Hf3FeZn in Fmmm | r2SCAN meta-GGA | computed bandgap energy 0.00 eV
VGa2ZnO6 in C2/c | HSE06 hybrid DFT | computed bandgap energy 2.94 eV
C10H9N3 in P-1 | HSE06 hybrid DFT | computed bandgap energy 3.45 eV
Cs2SrMnBr6 in P-3m1 | HSE06 hybrid DFT | computed bandgap energy 4.61 eV
C3H5N13O2 in C2/c | HSE06 hybrid DFT | computed bandgap energy 4.58 eV
SbOF in P2_1/m | HSE06 hybrid DFT | computed bandgap energy 4.28 eV
UBi2Cs3Te6 in C2/m | r2SCAN+rVV10 | computed bandgap energy 0.60 eV
Zn2SrK2O4 in C2/m | HSE06 hybrid DFT | computed bandgap energy 3.52 eV
BaLa3B4O12 in R32 | HSE06 hybrid DFT | computed bandgap energy 0.00 eV
HfFeSr2O6 in C2/m | HSE06 hybrid DFT | computed bandgap energy 0.98 eV
MnCu2SiSe4 in Pmn2_1 | HSE06 hybrid DFT | computed bandgap energy 2.10 eV
CuBiF5 in C2/c | r2SCAN+U | computed bandgap energy 2.85 eV
AgLaSr2Te4 in P2/m | HSE06 hybrid DFT | computed bandgap energy 1.22 eV
Ir4Nb3Mg in P4/mmm | r2SCAN meta-GGA | computed bandgap energy 0.00 eV
Ga2BaCl8 in P2/c | HSE06 hybrid DFT | computed bandgap energy 5.91 eV
OsNi2Na3O6 in C2/m | HSE06 hybrid DFT | computed bandgap energy 2.48 eV
RhAsCl2 in P3m1 | HSE06 hybrid DFT | computed bandgap energy 2.46 eV
Mn3RbO8 in C2/m | HSE06 hybrid DFT | computed bandgap energy 0.87 eV
Au3Bi4O12 in Im-3 | r2SCAN meta-GGA | computed bandgap energy 0.00 eV
BaSrIr2N2 in P-4m2 | r2SCAN meta-GGA | computed bandgap energy 0.00 eV
Cu3Rb4Cl10 in I4/mmm | r2SCAN+rVV10 | computed bandgap energy 0.00 eV
Cr2O2ClF in Pmm2 | HSE06 hybrid DFT | computed bandgap energy 3.67 eV
K3Au3Sb2 in R-3m | r2SCAN+rVV10 | computed bandgap energy 1.12 eV
Pt3Pd4Mg3P2 in Cmmm | HSE06 hybrid DFT | computed bandgap energy 0.00 eV
Bi3Rh2La in Pmc2_1 | HSE06 hybrid DFT | computed bandgap energy 0.00 eV
Li2V18O39 in C2/m | HSE06 hybrid DFT | computed bandgap energy 0.00 eV
ZrBr2 in R3m | HSE06 hybrid DFT | computed bandgap energy 1.12 eV
CoNa3O4 in Fmm2 | HSE06 hybrid DFT | computed bandgap energy 2.18 eV
BaAgAsSe3 in C2/m | HSE06 hybrid DFT | computed bandgap energy 1.33 eV
SrRhBi in P21/c | HSE06 hybrid DFT | computed bandgap energy 0.00 eV
C12H8N2O5 in C2/c | HSE06 hybrid DFT | computed bandgap energy 2.94 eV
Eu4Bi2O in I4/mmm | HSE06 hybrid DFT | computed bandgap energy 0.00 eV